Computed values

Calculations on a single Os adatom on uncoated TaC(100) with RPBE (remark: the same calculation in r2SCAN+rVV10 missed its lab check on metal adatoms) yield an adsorption energy referenced to the isolated gas-phase atom (negative if bound) of -4.745 eV.
With RPBE//r2SCAN+rVV10, we obtain for the reaction O-AlMeCl* + H → O-AlCl* + CH4 (ligand's removal by a hydrogen atom; following O-H* + AlMe2Cl → O-AlMeCl* + CH4; the grafted Al is bonded to one O and one OH of the surface) on hydroxylated α-cristobalite SiO2(101) (single silanols, 4.9 OH/nm²) (lateral cell size 1.63 nm²) (remark: not checked against measurements) an E_ads before reaction (negative = bound) of 0.07 eV, a ΔE_rxn (separated reactants → separated products) of -1.16 eV, a relative energy of the adsorbed product state before desorption (separated reactants = 0) of -1.07 eV and a gaseous product desorption energy of -0.10 eV.
Calculations on the aqueous cleavage of the Al-N bond of AlF2(H2O)-NHAl(OH)2(H2O) (a cluster model of AlN) by HCl (3 further explicit waters, etchant at 1 mol/L, its parts already together, a path on which the metal first binds the new group) with PBE0-D3(BJ)/SMD//B3LYP-D4 (remark: this method missed its lab check; includes the metal's uptake of water; the metal may hold too few waters; forms with a further bridge, which can be much lower, were left out) yield a free energy of the pre-reaction complex with respect to the isolated reactants at 25 °C of -31.9 kJ mol⁻¹, a ΔG‡(TS1) vs. separated reactants (Al–Cl formation + H transfer, 25 °C) of 9.7 kJ mol⁻¹, a G(intermediate) − G(separated reactants) at 25 °C (bond intact, new non-aqua ligand on the metal) of -12.1 kJ mol⁻¹, a ΔG‡(TS2) with respect to the separated reactants for Al–N bond scission at 25 °C of 31.6 kJ mol⁻¹ and a ΔG of the product complex vs. separated reactants (25 °C) of -62.0 kJ mol⁻¹.
Calculations on the recoil ejection of Al from the surface of pristine aluminum (100) surface (surface-normal outward recoil, Er = 12.36 eV, Al with 12 Al-Al bonds to the surface, 2.03 Å below the topmost atom, lateral cell 1.27 nm², 0 K, one trajectory) with r2SCAN molecular dynamics yield a sphere-integrated magnetic moment on the Al after 5.79 fs of 0.00 μ_B, a sphere-integrated magnetic moment on the Al after 11.97 fs of 0.00 μ_B, a sphere-integrated magnetic moment on the Al after 17.89 fs of 0.00 μ_B, a sphere-integrated magnetic moment on the Al after 26.33 fs of 0.00 μ_B, a sphere-integrated magnetic moment on the Al after 35.3 fs of 0.00 μ_B and a sphere-integrated magnetic moment on the Al after 42.75 fs of 0.00 μ_B.
Calculations on one impact of a neutral 25 eV Ar atom on Cl-passivated Si(100) (2×1), one Cl per dimer atom, after 6.8 per nm² of Cl-to-F exchange (normal incidence aimed 1.31 Å from one Si and 0.63 Å from another, these lying 2.5 Å and 3.8 Å below the top respectively, slab at 0 K, host's highest atom as depth zero with negative values above it) with r2SCAN molecular dynamics (remark: one trajectory, not a mean) yield a distance from the projectile to the nearest atom at 37.3 fs of 2.68 Å, a distance from the projectile to the nearest atom at 43.5 fs of 2.29 Å, a distance from the projectile to the nearest atom at 54.5 fs of 1.79 Å, a distance from the projectile to the nearest atom at 72.4 fs of 1.82 Å, a distance from the projectile to the nearest atom at 223.1 fs of 2.40 Å and a distance from the projectile to the nearest atom at 373.1 fs of 2.62 Å.
Calculations on H2O* dissociation into OH* + H* on the Ir(111) surface at an acac coverage of 3.1 nm⁻² (1.61 nm² cell, acac: acetylacetonate) with optB88-vdW//rev-vdW-DF2 (remark: the same calculation in rev-vdW-DF2 missed its lab check on clean surfaces' barriers; the layer has a lower arrangement that the search missed; the barrier may be too high, as the path starts above the reactants' lowest state; counts from the reactant's rearranged layer; the top may be too high, as its layer is in a higher form than the reactant's; the search may have missed a lower arrangement of the layer; any barrier to entering the layer is left out) yield an apparent activation energy relative to the gas-phase reactant of -0.04 eV.
With rev-vdW-DF2, we obtain for an ordered monolayer of the alcohol C4H10O (R-OH → RO* + H*, R = butyl, H* on a surface anion) on bare tetragonal SrTiO3(001), SrO-ended (3.3 molecules per nm², 1 per cell) (remark: this kind of calculation missed its lab check; such changes were mostly too negative) a work function change upon coating (vacuum level shift, no band bending) of 1.15 eV.
Calculations on one zirconium atom on an unsupported 1T-SnS2 monolayer with two sulfur vacancies, one on each side, at the closest possible distance (at its landing site) with r2SCAN+rVV10 (remark: this method missed its lab check) yield an atom–sheet distance, measured from the sheet's mid-plane of 1.48 Å.
With rev-vdW-DF2, we obtain for Rh(PF3) adsorbed on Al/Rh-terminated RhAl(110) precovered with 7.9 P per nm² (1.01 nm² cell) (remark: the surface itself rearranges; the layer rearranges into a lower form than its reference; the search may have missed a lower arrangement of the layer) a shortest Rh–P bond length between adsorbate and surface of 2.30 Å, a shortest Rh–Al bond length between adsorbate and surface of 2.54 Å, a shortest bond between an Rh atom of the adsorbate and an Rh atom of the surface of 2.81 Å, an intra-adsorbate Rh–P bond length of 2.19 Å and an intra-adsorbate F–P bond length of 1.58 Å.
Calculations on an In atom (bonded to 5 O; 3.61 Å from the defect) at an O vacancy with one H 3.4 Å away (charge -1; as H on metal; the missing O was bonded to 2 Ga and 2 Zn; the metals nearest to the vacant site are Zn at 1.3 Å, Zn at 1.6 Å, Ga at 2.3 Å, In at 2.8 Å and Ga at 3.2 Å) in a-InGaZnO4 (cooling rate 3 K/ps) with LAK on r2SCAN geometries (remark: such values missed their lab check, which had only other elements; a learned potential made the glass; it may ionize in a larger cell; metals trap two of the electrons, and in HSE06 such forms are almost never as stable as charge +1) yield a ¹¹⁵In nuclear quadrupole coupling constant (C_Q) of 214 MHz.
Calculations on gaseous ZnCl(NiPr2) (name: chloro(diisopropylamido)zinc) with binary-encounter-Bethe (BEB) theory on G0W0 levels//ωB97X-D3(BJ) (remark: not checked against measurements) yield an electron energy at which the ionization cross section peaks of 76 eV.
With PBE0-D3(BJ)//ωB97X-D3(BJ), we obtain for gaseous CoCp(NMe3) (name: (cyclopentadienyl)(trimethylamine)cobalt) (remark: not checked against measurements; the ion is at best metastable; a dipole-bound anion wouldn't show in this basis) an adiabatic EA (anion relaxes to weakly associated fragments) of -0.45 eV.
Calculations on the complex formed by zirconium substituting for gallium and an oxygen vacancy defect in beta-gallium sesquioxide (#12) (CN(Ga site) = 6 O at 2.00 Å on average, CN(O site) = 3 Ga at 1.87 Å on average, total moment 0 μ_B in the +1 charge state and 1 μ_B in the 0 charge state) with HSE06 (remark: the pair isn't bound at some charges) yield a ΔQ (+1/0) of 4.13 amu^½ Å and a ΔR_max between charge states +1 and 0 of 0.33 Å.
With harmonic transition-state theory on optB88-vdW//rev-vdW-DF2, we obtain for the reaction Ti(N(CH3)2)3(Cp)* + H* → Ti(N(CH3)2)3* + CpH* on Si/Ti-terminated C54-TiSi2(131) (axes a < b < c) (remark: the same calculation in rev-vdW-DF2 missed its lab check on barriers; an adsorbate's ring lies on the surface, and has nearly left its metal; only an estimate, as no saddle converged) a common logarithm of the rate constant of the forward reaction in s⁻¹ per site, at 200 °C and unit coverages of 8.3, a common logarithm of the rate constant of the forward reaction in s⁻¹ per site, at 300 °C and unit coverages of 9.0 and a common logarithm of the rate constant of the forward reaction in s⁻¹ per site, at 400 °C and unit coverages of 9.5.
Calculations on a vacant In site near the interface of Al2O3 with In-terminated InP(001) (d = 0.2 Å from interface 1 on the InP side, upper InP (001) face with cation termination contacting Al2O3, 3×O + 2×P coordination) with HSE06 (remark: one site in one model; a metastable level; includes a wider rearrangement of the stack; not converged with the cell's size; this method missed its lab check) yield an energy of the 0/-1 transition level relative to the valence-band edge of InP of 0.99 eV, a thermodynamic transition level (0/-1), energy below the conduction band edge of InP of 0.33 eV, a 0/-1 trap level above the valence band edge of amorphous Al2O3 of 2.71 eV and an Ec − E(0/-1), amorphous Al2O3 of 2.73 eV.
Calculations on an individual titanium atom adsorbed on the (111) surface of copper under an equibiaxial compressive strain of 1.5% with PBEsol (remark: the same calculation in r2SCAN+rVV10 missed its lab check on metal adatoms) yield an adsorption energy referenced to the isolated gas-phase atom (negative if bound) of -3.836 eV.